First-principles data

We ran hybrid DFT (HSE06) on the sodium titanium chromium telluride Na<sub>2</sub>TiCrTe<sub>4</sub> in P2/m and found that its total magnetic moment per atom is 0.50 μB per atom.
When the cesium sodium thallium chloride CsNa<sub>2</sub>TlCl<sub>4</sub> in P2/m is calculated with DFT (r2SCAN), the enthalpy of formation is -1.86 eV per atom.
When ordered Mg<sub>0.5</sub>Zn<sub>0.5</sub>O in P6<sub>3</sub>mc (at 3 gigapascals) is calculated with DFT (r2SCAN), the mean atomic volume is 11.6 A^3/atom.
When the calcium tin sulfide CaSnS<sub>2</sub> in P4/mmm is calculated with DFT (LDA) (remark: without LO-TO splitting), the top zone-centre optical mode is 246 cm-1.
When Ag2LuBiTe4 in P2/m is calculated with DFT-PBEsol, the G<sub>Hill</sub> is 20.24 GPa, the E<sub>Hill</sub> is 54.50 GPa, the highest zone-center phonon frequency of the computed cell is 128.5 cm-1, the ν<sub>VRH</sub> is 0.346, the longitudinal sound speed in the polycrystalline material is 3.210 km/s and the isotropic aggregate V<sub>S</sub> is 1.557 km/s.
We ran hybrid DFT (HSE06) on GeSi3 in P-4m2 (-0.75% biaxial strain in the (001) plane) and found that its calculated min. direct gap is 1.274 eV.
When the Na-Pd compound Na<sub>2</sub>Pd<sub>3</sub> in Immm is calculated with BEEF-vdW, the N(E) within ~0.2 eV of E<sub>F</sub> is 0.524 states/eV per atom.
We ran HISS+SOC on yavapaiite-type BaGeP<sub>2</sub>O<sub>8</sub> and found that its calculated band gap is 7.92 eV.
We ran hybrid DFT (HSE06) on Ti<sub>2</sub>CAs in P6<sub>3</sub>/mmc and found that its N(E) within ~0.2 eV of E<sub>F</sub> is 0.507 states/eV per atom.
When the V-Mn-Ir compound V<sub>2</sub>MnIr<sub>3</sub> in P4/mmm is calculated with hybrid DFT (HSE06), the N(E) within ~0.4 eV of E<sub>F</sub> is 0.410 states/eV per atom, the spin polarization near E<sub>F</sub> is 86.36 % and the maximum site-projected spin moment is 4.255 μB.
When YScAl2N4 in C2/m (-1.2% biaxial strain in the (010) plane) is calculated with mBEEF, the calculated min. direct gap is 2.233 eV.
We ran r2SCAN+SOC on the Ca-Y-Pd-Au compound CaYPd<sub>6</sub>Au<sub>4</sub> in Immm and found that its enthalpy of formation is -0.53 eV per atom.